Calculated properties

| formula | symmetry | system | method | remark | result |
|---|---|---|---|---|---|
| YIn2Sc3Pd6 | Immm | - | optB88-vdW | - | density of states within about 0.4 eV of the Fermi level 0.581 states/eV per atom |
| NbZr$_2$CN$_2$ | P$\bar{3}$m1, no. 164 | (11$\bar{2}$0)-oriented surface, slab thickness = 9.6 Å | DFT-PBEsol | - | density of states within about 0.2 eV of the Fermi level 0.323 states/eV per atom |
| PdSe6Cl2 | P21/c | P substituting for Se (site 1 of 3), 1 in 24 | DFT (r2SCAN) | - | net spin moment of the cell 1 μB; largest spin moment on one atom 0.385 μB |
| Ta2V3Rh | P63/mmc | Ti substituting for Ta, 1 in 12 | DFT-PBEsol | - | substitution energy 0.01 eV |
| In5AlN2As4 | P3m1 | Si substituting for As (site 1 of 4), 1 in 12 | DFT-PBEsol | - | density of states within about 0.4 eV of the Fermi level 0.139 states/eV per atom |
| D88 Zr$_5$Si$_3$ | - | chromium replacing zirconium (Cr$_{Zr}$) (8-fold site), 10% Cr-doped | DFT (r2SCAN) | - | density of states within about 0.4 eV of the Fermi level 0.499 states/eV per atom |
| InTi$_2$Hf | P4/mmm, no. 123 | zinc replacing indium (Zn$_{In}$), 1/8 substitution | DFT-PBEsol | - | density of states within about 0.4 eV of the Fermi level 1.129 states/eV per atom |
| Ga$_4$PAs$_2$Sb | Amm2, no. 38 | neutral vacancy on the phosphorus sublattice (V$_{P}$), 32 atoms/cell | DFT (r2SCAN) | - | mean outward shift of the defect site's first shell of neighbours -0.007 Å; largest shift of a host atom 0.452 Å |
| ScNi2Al2 | P4/nmm | (100) surface, 7.6 Å film | hybrid DFT (HSE06) | doubtful: it includes the strain energy of another functional's geometry | surface energy 1.66 J/m2 |
| LiNaBa$_2$Te$_2$F$_2$ | P$\bar{4}$m2, no. 115 | - | hybrid DFT (HSE06) | - | volume 26.3 Å³/atom |
| AlAuCaSr | Amm2, no. 38 | (010)-oriented surface, slab thickness = 8.7 Å | BLYP | - | density of states within about 0.2 eV of the Fermi level 0.806 states/eV per atom |
| Au5Ag | - | (10-10) film, about 9 Å thick ({11-20} on the underlying hexagonal axes) | DFT (r2SCAN) | - | work function 5.00 eV |
| PtTa$_2$ | I4/mmm, no. 139 | (001)-oriented surface, slab thickness = 12.7 Å | vdW-DF-C09 | doubtful: it includes the strain energy of another functional's geometry | surface energy 3.88 J/m2 |
| Al$_3$Ru$_6$NbTi$_2$ | P$\bar{3}$m1, no. 164 | manganese replacing niobium (Mn$_{Nb}$), 1/4 substitution | HSEsol | doubtful | net spin moment of the cell 2.277 μB |
| monoclinic wolframite NbScO$_4$ | - | aluminum replacing scandium (Al$_{Sc}$), 1/4 substitution | PET-OMat-S (machine-learned potential) | - | substitution energy 2.03 eV |
| Mg3Y3PtCuZn | P3 | neutral Y vacancy, 27-atom cell, from the pure elements | PET-OMat-S (machine-learned potential) | - | formation energy 2.48 eV |